Calculated properties

1. cubic Au1 Cl6 Ge2 Na1 (space group Pa-3, no. 205): r2SCAN bulk elastic modulus 8 GPa
2. trigonal Np1 O6 Th2 (space group P-3m1, no. 164): r²SCAN+U bulk elastic modulus 203 GPa
3. rhombohedral Br1 Cu3 K2 S2 (space group R-3m, no. 166): r²SCAN+rVV10 bulk elastic modulus 19 GPa
4. rhombohedral Al1 Li1 N16 Si7 W4 (space group R-3m, no. 166): r2SCAN bulk elastic modulus 121 GPa